First-principles data

| formula | symmetry | system | method | remark | mean electron mass [m_e] |
|---|---|---|---|---|---|
| Sn2GeSiO8 | C2/m, no. 12 | - | DFT (PBE) | - | 0.21 |
| TiHfPbSrO6 | Pmmm, no. 47 | -1.5% biaxial strain parallel to (001) | DFT (PBEsol) | doubtful | 0.73 |